Formula	Symmetry	System	Theory	Remark	Result
wurtzite ZnO doped with 50% Mg on the cation sites	-	ε = -3% (biaxial), (0001) film, Zn24Mg24O48 SQS supercell, collective wurtzite-to-wurtzite inversion via the layered-hexagonal geometry	PBEsol	the same calculation in r2SCAN+rVV10 missed its lab check; real films switch at far lower fields	intrinsic coercive field from the maximum slope of the switching path, forward 43.5 MV/cm; homogeneous-switching coercive field from the path's steepest slope, backward 43.5 MV/cm
N2O adsorbed on bare C54-TiSi2(001)	-	coverage 0.64 per nm², intact	rev-vdW-DF2	the thin slab distorts; the surface is metastable, as it has a lower form; at best metastable, as a reacted form is lower in r2SCAN+rVV10	length of the shortest adsorbate-to-surface O-Ti bond 1.93 angstrom
InGaZnO4 with an amorphous structure	-	O atom (bonded to 2 In and 1 Ga; 3.01 Å from the defect) at an O vacancy holding two H (charge 0; as two H on metals; the missing O was bonded to 3 In and 1 Zn; nearest metals In at 1.8 Å, Zn at 2.0 Å, In at 2.2 Å, In at 2.6 Å and Ga at 3.5 Å)	r2SCAN	not checked against measurements; a learned potential made the glass; includes a lasting rearrangement of the glass; with the core hole its sign may differ	O 1s binding energy shift without final-state effects, relative to the O average in the defect-free film -0.31 eV; initial-state ΔBE(O 1s) vs. the same atom without the defect 0.08 eV
Si36N22C28H54 model of a-SiCN:H at 39 at% H	-	one HCl molecule, transition state at the bottleneck of one cell, ring of 13 Si, 10 C and 3 N atoms, centered 1.73 Å from the nearest atom of the unperturbed glass, shortest contact H–H 1.98 Å	r2SCAN+rVV10	the glass is a bond-switching model; for the intact gas, which may also react with the glass	QTAIM charge of the molecule -0.02 e; molecular bond length 1.286 angstrom; largest single-atom displacement of the glass network 1.35 angstrom; strain energy stored in the glass 0.47 eV
reaction Ru(dmpd)* → Ru(CH3C(CH)CHC(CH2)CH3)* + H* on Ru(0001)	-	dmpd: 2,4-dimethylpentadienyl	harmonic transition-state theory on RPBE//rev-vdW-DF2	-	log10 kf(200 °C) in s⁻¹ 7.2; log10 kf(300 °C) in s⁻¹ 8.3; log10 kf(400 °C) in s⁻¹ 9.0; log10 of the site-normalized backward rate constant in s⁻¹ at unit coverages, 300 °C 5.6
decomposition of surface-bound CH3C(O)CHCCH2 to surface-bound CH3C(O)CHCCH and hydrogen adatom on Mo(321)	-	-	optB88-vdW//rev-vdW-DF2	not checked against measurements	reaction energy relative to isolated adsorbed species, without coadsorbate interactions -0.93 eV
α-cristobalite SiO2(101) with 4.9 single silanols per nm²	-	C atom (in C3H10NOSi; bonded to 3 H and N; one of 2 alike) of the adsorbed product of the step O-SiMe2(NMe2)* + H2O → O-SiMe(NMe2)(OH)* + CH4 (earlier: SiMe2(NMe2)2 binds at O-H and loses NMe2 as HNMe2), coverage 0.61 per nm²	PBEsol ΔSCF on r2SCAN+rVV10 geometries	not checked against measurements; the product may have lower forms	C 1s core-electron binding energy shift (ΔCEBE) from C with 3 H and one N as bonded neighbors in an isolated Me2Si(NMe2)2 molecule 0.04 eV
SiN_ads → N_ads + Si_ads step on the Si-terminated CoSi2(111) surface	-	-	optB88-vdW//rev-vdW-DF2	the same calculation in rev-vdW-DF2 missed its lab check; the surface itself rearranges	transition-state energy relative to the adsorbed reactant 1.28 eV
otherwise clean GaAs(001)-c(4×4)α	-	reaction PH3(g) + CH3* → PH2* + CH4(g) (exchange with a surface group; the molecule's H atom bonds to the surface group's C atom, and the rest of the molecule stays on the surface) at a surface Ga atom, a neighbouring As bears H, the dimer is the middle one of its block, 1.28 nm² cell	r2SCAN+rVV10	not checked against measurements	ΔE‡ (from the adsorbed state) 1.51 eV; ETS relative to separated reactants 0.83 eV; reverse barrier from the adsorbed products 0.87 eV
RuHF4* + H* → RuF4* + H2* on Al-terminated RuAl(100)	-	-	harmonic transition-state theory on RPBE//rev-vdW-DF2	-	log10 of the forward rate constant in s⁻¹ at 200 °C, per site at unit coverages -8.3; log10 of the forward rate constant in s⁻¹ at 300 °C, per site at unit coverages -4.6; log10 of the forward rate constant in s⁻¹ at 400 °C, per site at unit coverages -2.0; log10 of the site-normalized backward rate constant in s⁻¹ at unit coverages, 300 °C -7.2
Cu	Fm-3m	F trapped at a vacancy, equilibrium vacancies, 1 bar HF + 1 bar H2, compound formation excluded	r2SCAN	not checked against measurements; it has a very soft mode at the vacancy, so its vibrations are rough	log₁₀ solubility of F (F/host atomic ratio) at 100 °C -29.5; log₁₀ solubility of F (F/host atomic ratio) at 400 °C -17.3; log₁₀ solubility of F (F/host atomic ratio) at 800 °C -11.6
zinc-blende GaP	F-43m	gallium-site zinc (ZnGa), q = -1, defect density 1×10²⁰ cm⁻³, RTA at 300 K, without phonon-carrier scattering	PBEsol (partly with r2SCAN force constants) + T-matrix and Boltzmann transport	the same calculation in r2SCAN missed its lab check on dopants that give free carriers; the defect's scattering is probably a little low	cut-off frequency below which phonon modes account for 50% of the lattice heat conduction 1.9 THz; MFP below which phonons contribute 50% of the lattice thermal conductivity 730 nm
the aqueous conversion of [TiCl5(H2O)]⁻ (octahedral, singlet) to [TiCl5]⁻ (trigonal bipyramidal, singlet)	-	balanced by liquid water	LC-ωPBE-D3(BJ)/SMD//B3LYP-D4 with no outer waters	not checked against measurements	standard Gibbs free energy change at 25 °C 16.2 kJ mol⁻¹
solid Sn(C5H4NSe)2(Me)2 (C5H4NSe has SMILES [Se-]c1ccccn1)	-	molecular crystal, space group Pna21, 8 formula units per primitive cell	r2SCAN+rVV10//rev-vdW-DF2	the same calculation in rev-vdW-DF2 missed its lab check on differences between like compounds	sublimation energy excluding zero-point and thermal contributions 131.5 kJ mol⁻¹; subl. enthalpy (298 K, ΔE_static − 2RT approximation) 126.6 kJ mol⁻¹
oxygen incorporated interstitially at the coincidence phase boundary between (110)-oriented tetragonal MoSi2 and Si-terminated, (111)-oriented cubic (3C) SiC	-	solute coverage 1 atom per 0.71 nm², 4:9 coincidence cell, 0.1° rotation, SiC strained -2% and -2.3%	RPBE	the same calculation in r2SCAN missed its lab check; an idealized interface, with no sites tried inside the SiC	Rice-Wang strengthening energy per solute atom (positive = strengthening, negative = embrittling), solute remaining on the MoSi2 surface -0.43 eV
third transition state in the aqueous cleavage of the Hf-O bond of HfF3-OSi(OH)3 (a cluster model of a silicate of Hf) by HF	-	3 further explicit waters, etchant at 1 mol/L, a path on which the metal first binds the new group; at this point: H transfer	B3LYP-D4/C-PCM	-	Hf-O bond distance (bond to the leaving group) 2.200 angstrom; absolute value of the imaginary frequency 527 cm⁻¹